DFT results

rhombohedral CsScSe2 (R3m) was studied in DFT (r2SCAN), where its net magnetic moment μ equals 0.00 μB per atom.
Within DFT (r2SCAN), orthorhombic LaTh2Ru3 (Pmmn) is found to have a net magnetic moment μ of 0.00 μB per atom.